| Compound | Space group | Method | Mean Bader basin volume (Zr) [Å³] | Mean Bader basin volume (Au) [Å³] | Mean Bader basin volume (Ga) [Å³] |
|---|---|---|---|---|---|
| ZrAu4Ga2 | R-3m | DFT-r2SCAN | 13.9 | 22.4 | 13.0 |